First-principles data

ThCr2Si2-type SrCo2Si2, (001) plane strained biaxially by +1%
functional: HSE12
volume: 16.3 Å³/atom